SiO2 (space group P6222) (at 4 GPa) was studied in rSCAN, where its enthalpy with the P63/mmc phase taken as zero equals -88.59 meV per atom.

Within LDA, rocksalt GaN (space group No. 225) (at 10 GPa) is found to have an enthalpy with the P63/mmc phase taken as zero of 95.98 meV per atom, a modulus of rigidity (Hill average) of 185.9 GPa and a VRH-averaged elastic modulus E of 459.3 GPa. Experiment gives GaN (P63mc) at ambient pressure a Young's modulus of 320 GPa. Experiment gives GaN (hexagonal, P63mc) at ambient pressure a shear modulus of 121 GPa (Voigt average of measured single-crystal stiffnesses).